PbS [Fm-3m] (on the lattice of PbSe) was studied in rev-vdW-DF2, where its average nearest-neighbour interatomic distance equals 3.083 Å and its mean distance d_avg of the 6 nearest atoms from the S site equals 3.083 Å.